formula & system & theory & remark & result \\
\hline
I_Si defect 3.4 Å beneath the Si/Ti-terminated (210) surface of TiSi & axes labelled so that b < c < a & BEEF-vdW on rescaled rev-vdW-DF2 geometries & the same calculation in rev-vdW-DF2 missed its lab check on pure metals & formation energy of substitutional I on the Si site relative to HI(g) − 1/2 H$_2$(g) and Si(s) 4.17 eV; seg. energy (ref. like site at depth 5.0 Å, negative favors this site) 0.04 eV \\
In_Ni in the outermost plane of the ferromagnetic Ni(100) surface & - & r²SCAN+rVV10 on rescaled rev-vdW-DF2 geometries & the same calculation in rev-vdW-DF2 missed its lab check on pure metals & E$_{sub}$ (In from InH$_3$(g) − 3/2 H$_2$(g), Ni to FM bulk Ni) -3.56 eV; seg. energy (ref. like site at depth 5.2 Å, negative favors this site) -1.90 eV \\